Computed values

ScPtPdIn (Imm2) by GAM → DOS near E_F (about ±0.4 eV) 0.550 states/eV per atom
Pt2SiGe3 (Pn-3m) by HSE06 hybrid DFT → DOS near E_F (about ±0.4 eV) 0.297 states/eV per atom, max. Γ phonon freq. (computed cell) 285.3 cm⁻¹, E_mix (ref. PtSi2 and PtGe2, both Fm-3m) 27.12 meV/atom
Sn7Ge4Si (P3m1), +1.6% biaxial strain in the (0001) plane by PBEsol+D3(BJ) → DOS near E_F (about ±0.4 eV) 0.131 states/eV per atom
Sc6AsP2S3 (C2/m) by r2SCAN-L → DOS near E_F (about ±0.4 eV) 0.405 states/eV per atom, E_mix (ref. Sc2AsS and Sc2PS, both R-3m) 1.697 meV/atom
CrWCl2F4 (C2/m) by DFT (PBEsol) → DOS near E_F (about ±0.4 eV) 0.553 states/eV per atom, spin polarisation in the vicinity of the Fermi level -50.56 %, maximum spin magnetic moment on a single atom 2.950 μ_B
ZnPd2Si2 (C2/m) by r2SCAN+SOC → DOS near E_F (about ±0.4 eV) 0.286 states/eV per atom
Sc5YN6 (P-3m1) by DFT (PBEsol) → DOS near E_F (about ±0.4 eV) 0.043 states/eV per atom
W2Sn2SSe7 (P3m1) by rVV10 → DOS near E_F (about ±0.4 eV) 0.279 states/eV per atom